At the DFT (LDA) level, tetragonal Ni2PtGe3 in P4/mmm shows a density of states N(E) averaged over approximately E_F ± 0.2 eV of 0.483 states/eV per atom.
According to DFT-r2SCAN, tetragonal Au2YBa in P4/mmm (keeping the BaCaAu2 lattice) (remark: doubtful) has a density of states N(E) averaged over approximately E_F ± 0.2 eV of 0.716 states/eV per atom and a mean magnitude of the group velocity on the Fermi surface of 5.041 10⁵ m/s.